Calculated properties

According to r²SCAN+rVV10//rev-vdW-DF2, CH3OH* → CH3O* + H* on EtCp-precovered Mo(110) (2.3 EtCp/nm²) (1.75 nm² surface supercell) (remark: the same calculation in rev-vdW-DF2 missed its lab check on clean surfaces' barriers) has an activation barrier from the adsorbed reactant of 0.34 eV, a reverse activation barrier from the separately adsorbed products of 2.08 eV and an energy of the transition state relative to the gas-phase reactant of -0.20 eV.

At the RPBE//rev-vdW-DF2 level, the decomposition of surface-bound H2 to 2 surface-bound hydrogen atoms on Rh(211) already carrying 5.6 Cl per nm² (1.07 nm² surface supercell) shows an activation barrier from the adsorbed reactant of 0.04 eV, a reverse activation barrier from the separately adsorbed products of 0.48 eV, an energy of the transition state relative to the gas-phase reactant of 0.03 eV and an energy of the transition state less that on the clean surface, both relative to the gas of 0.38 eV.

According to RPBE//rev-vdW-DF2, RuF5(ads) → RuF4(ads) + F(ads) on Ru(0001) at a F precoverage of 11.8 nm⁻² (1.02 nm² surface supercell) (remark: an adsorbed state may be short-lived; the barrier may be too high, as the path starts above the reactants' lowest state; the reactant is unbound in this method, so this means little) has an activation barrier from the adsorbed reactant of 0.49 eV.

According to rev-vdW-DF2, the reaction Ir(acac)(CO)2* → Ir(acac)(CO)* + CO* on Ir(211) precovered with 4.4 Al per nm² (1.82 nm² cell, acac: acetylacetonate) (remark: this method missed its lab check on clean surfaces' barriers; an adsorbed state may be short-lived; only an estimate, as no saddle converged) has an activation barrier from the adsorbed reactant of 0.96 eV.

According to optB88-vdW//rev-vdW-DF2, Al(CH2CHCH2)(CH3)(a) → Al(CH3)(a) + CH2CHCH2(a) at the Al-terminated NiAl(100) surface (remark: the same calculation in rev-vdW-DF2 missed its lab check) has an activation barrier from the adsorbed reactant of 0.10 eV.